Formula	Case	Functional	Remark	Pd-Br distance at the transition state (a bond that the reaction forms) [Å]	Pd-Br distance at the transition state (a bond that the reaction breaks, shorter of two) [Å]	Pd-Br distance at the transition state (a bond that the reaction breaks, longer of two) [Å]	Lower bound on the transition state's imaginary frequency [cm-1]
Pd(111) with 1.0 Br/nm² on the terrace	etch step *PdBr + *Br → PdBr2(g) (the Pd is an adatom, and takes Br from the terrace), 1.05 nm^2 surface supercell	r²SCAN+rVV10	r2SCAN+rVV10's magnetism here may be an artefact; the saddle may be that of another motion	3.68	2.58	2.59	26